Hf2ZrS (Cmcm, #63) | DFT (PBEsol) | lowest q = 0 optical phonon frequency ν_opt (minus sign if imaginary) 72.70 cm-1
GaAl2Mn (P63/mmc, #194), up-up-down-down magnetic structure | DFT-LDA | magnetization M 0.00 μ_B/atom
PtZr2HfS8 (P2/m, #10), keeping the HfZr2PtSe8 lattice | rev-vdW-DF2 | computed Eg^dir 1.292 eV
Pd2Pt2Fe11Mn (Amm2, #38) | DFT (PBEsol) | longest Pd–neighbour distance in the first coordination sphere 2.661 angstrom
NiAg8 (I4/mmm) | SG4 (remark: doubtful: the k-mesh, or the interpolation on it, may be too coarse) | electronic density of states near the Fermi level (within about 0.2 eV) 0.346 states/eV per atom
MnSe (P63/mmc), on the lattice of MnTe | DFT (PBEsol) | magnetization M 0.00 μ_B/atom
Ni2Pb3O5 (Cmmm, #65) | r2SCAN meta-GGA | electronic density of states near the Fermi level (within about 0.2 eV) 0.320 states/eV per atom | maximum local spin moment 0.296 μ_B
Cu2CaSiSe3Te (Cm, #8), Cm ordered phase, 44% dissimilar pairs | r2SCAN meta-GGA (remark: doubtful: it includes the strain energy of another functional's geometry) | formation energy per atom -0.71 eV/atom
PtPd7Co (Imm2, #44), FM ordering | r2SCAN meta-GGA | electronic density of states near the Fermi level (within about 0.4 eV) 1.005 states/eV per atom | degree of spin polarisation around EF -30.33 % | maximum local spin moment 2.322 μ_B
1T-PdSe2 (P-3m1), started as octahedral (1T) | DFT-LDA | electronic density of states near the Fermi level (within about 0.2 eV) 0.419 states/eV per atom | Fermi-surface average of vF 5.575 10⁵ m/s
Pt2Pb5 (R-3m) | r2SCAN meta-GGA | ρ 12.54 g cm⁻³ | average distance from each atom to its closest neighbor 2.916 angstrom | a-axis lattice constant 4.743 angstrom | cell length c 29.08 angstrom | avg. 1NN shell distance (Pb site) 3.135 angstrom
C28H24N2O4S4 (P-1, #2) | r2SCAN+D3(BJ) (remark: doubtful: the cell isn't fully relaxed) | formation energy per atom -0.18 eV/atom
Pd4TiHf2As4 (Pm, #6) | PET-OMAD-S (machine-learned potential) | volume 17.1 Å3/atom
Al4BN4Sb (R3m), at 1 GPa | DFT (PBEsol) | volume 12.0 Å3/atom
Ca4N2HCl (R-3m) | MGGAC (remark: doubtful) | directional harmonic mean hole mass ⟨1/mh*⟩⁻¹ 3.700 m_0
ordered Zr0.25Ti0.75S0.25Se1.75 (Cm, #8) | rev-vdW-DF2 | electronic density of states near the Fermi level (within about 0.4 eV) 0.323 states/eV per atom
SnAg2SrSe4 (I-42m, #121) | PET-OMat-S (machine-learned potential) | formation energy per atom -0.68 eV/atom
alpha-lead(II) oxide (P4/nmm, #129), +4.5% shear deformation between [100] and [001] | HSE06 hybrid DFT | computed E_gap 1.89 eV [measured: unstrained PbO (α, P4/nmm): band gap 1.96 eV (direct)]
Co6TiSi5 (Cmmm, #65) | r2SCAN meta-GGA (remark: doubtful) | volume 10.9 Å3/atom
VSe (P63/mmc) | v2-sregTM (remark: not the ground state) | electronic density of states near the Fermi level (within about 0.2 eV) 0.384 states/eV per atom | Fermi-surface average of vF 2.856 10⁵ m/s | degree of spin polarisation around EF 9.86 % | maximum local spin moment 2.479 μ_B
K4Zn4As2BiSb (I4mm, #107) | HSE06 hybrid DFT | computed Eg^dir 0.209 eV
MgCd3Zn2Se6 (Cm) | r2SCAN meta-GGA | average electron effective mass 0.13 m_0
InRu4Mg5 (P4/mmm, #123) | r2SCAN meta-GGA | electronic density of states near the Fermi level (within about 0.2 eV) 0.863 states/eV per atom | Voigt–Reuss–Hill shear modulus 43.33 GPa | VRH-averaged elastic modulus E 112.3 GPa | elastic stiffness constant C11 124.7 GPa | elastic stiffness constant C12 94.56 GPa | elastic stiffness constant C13 69.14 GPa
rock-salt yttrium monotelluride | DFT (PBEsol) (remark: without LO-TO splitting) | top zone-centre optical mode 177 cm-1
Rb2Pt3S4 (Fmmm), -3% biaxial strain in the (001) plane, other dimensions held | DFT-LDA (remark: doubtful) | directional harmonic mean hole mass ⟨1/mh*⟩⁻¹ 0.736 m_0
Ru8Zr (I4/mmm, #139) | PET-OMat-S (machine-learned potential) | elastic stiffness constant C44 134.0 GPa | ν_VRH 0.313 | polycrystalline longitudinal elastic wave velocity vl 5.787 km s⁻¹ | shear sound speed (polycrystalline) 3.021 km s⁻¹ | Debye temperature from elastic wave velocities 410.9 K
ordered Li4Sn0.5Si0.5O4 (Amm2, #38) | HSE06 hybrid DFT | ρ 3.139 g cm⁻³ | average distance from each atom to its closest neighbor 1.844 angstrom | a-axis lattice constant 6.112 angstrom | cell length b 7.838 angstrom | cell length c 7.296 angstrom | average of the 4 shortest interatomic distances from the Si site 1.652 angstrom
InAl2Cu4BS8 (C2, #5), biaxially strained by -1% in the (001) plane | TM | directional harmonic mean hole mass ⟨1/mh*⟩⁻¹ 0.906 m_0
SnCr2Nb6 (Imm2, #44), biaxially strained by +1.5% in the (001) plane | DFT (PBEsol) | electronic density of states near the Fermi level (within about 0.2 eV) 1.046 states/eV per atom | energy relative to the unstrained structure 5.625 meV per atom | mean in-plane normal stress in the tension-positive convention 3.847 GPa
Cu3Ag2Ru (P3m1, #156) | MACE-MPA-0 (machine-learned potential) | volume 14.4 Å3/atom
ScGaN2 (P3m1), at 1.5 GPa | GW (G0W0@PBE) | computed E_gap 3.14 eV
ordered AlI0.5Br0.5 (C2/m, #12), keeping the Ga2IBr lattice | evGW@r2SCAN | computed E_gap 1.71 eV